| crystal | space group | method | distance between the nearest zinc and silicon atoms [Å] | Zn–Zn nearest-neighbor distance [Å] | distance between the nearest zinc and gallium atoms [Å] | distance between the nearest strontium and silicon atoms [Å] |
|---|---|---|---|---|---|---|
| Ga1 Si1 Sr1 Zn2 | Imm2 | DFT-r2SCAN | 2.48 | 2.57 | 2.58 | 3.24 |